At the r²SCAN level, monoclinic Zr2Se3 (space group C2/c) shows a mean Bader charge (Zr) of 1.82 e and a mean Bader charge (Se) of -1.21 e.

According to r2SCAN+rVV10, cubic ordered Mg0.25Hg0.75S (space group P-43m) has a shear modulus of 14.3 GPa, a Young's modulus of 39.9 GPa, a Poisson ratio of 0.39, a density of 6.32 g/cm³, a hydrostatic bulk modulus of 61.4 GPa and a universal anisotropy index of 1.4.

At the r²SCAN level, monoclinic Sr2CdO2Br2 (space group C2/m) shows a distance to the next valence band of 0.03 eV.

According to r2SCAN+rVV10, orthorhombic Sn3SeS3 (space group Cmcm) has a mean Bader basin volume (Sn) of 19.4 Å³, a mean Bader basin volume (Se) of 36.2 Å³ and a mean Bader basin volume (S) of 26.5 Å³.

At the r²SCAN level, cubic DyAl2 (dysprosium dialuminide) (space group Fd-3m) shows an absorption of a small sphere in water (400 to 700 nm) of 12 μm²/μm³ and an absorption of a small sphere in water (700 to 1350 nm) of 4.1 μm²/μm³.

At the r²SCAN level, BaSrIn6 (space group P-6m2) shows an electrons per atom (filled shells, Ba 5p) of 5.9, a band centre from the Fermi level (filled shells, Ba 5p) of -13.58 eV, an electrons per atom (filled shells, In 5s) of 1.3, a band centre from the Fermi level (filled shells, In 5s) of -4.78 eV, an electrons per atom (filled shells, In 5p) of 2.1 and a band centre from the Fermi level (filled shells, In 5p) of -2.39 eV.

At the r²SCAN level, tetragonal ordered Mg2In2.5Ga0.5 (space group P4/mmm) shows a width of hyperbolic range of 0.00 eV and a mean interband ε2 from 800 to 2500 nm of 57.

At the HSE level, rhombohedral VS2 (vanadium disulfide) (space group R3m) shows a calculated least direct gap of 0.93 eV.

According to r²SCAN, tetragonal Mg5ZnSn (space group P4/mmm) has an interband ε2 (3 eV) of 12 and an interband ε2 (5 eV) of 1.8.

At the r²SCAN level, tetragonal LaPd7P2 (space group I4/mmm) shows a calculated band gap of 0.0 eV.

At the r2SCAN+rVV10 level, triclinic C19H15OP (space group P-1) shows a volume of 10 Å³/atom.

At the r2SCAN+U level, cubic GaUF6 (space group Fm-3m) shows a nearest neighbours (U–F) of 2.08 Å and a nearest neighbours (Ga–F) of 2.56 Å.